First-principles data

hexagonal Ba<sub>4</sub>IrCuZn<sub>2</sub> (P-6m2), (11-20) face, 6.6 Å film; GAM; density of states within about 0.2 eV of the Fermi level: 0.841 states/eV per atom